TiCoNiAl5 [I4mm] was studied in rMS-RPBEl (remark: doubtful: it includes the strain energy of another functional's geometry), where its energy of mixing from TiNi2Al5 and TiCo2Al5 in the I4/mmm structure equals 4.597 meV/atom.